Calculated properties

Within DFT-r2SCAN, the (11-1) surface of LaBiO4 (C2/c) (ending in O over Bi, from the bulk band edges) is found to have an electron affinity of 5.86 eV.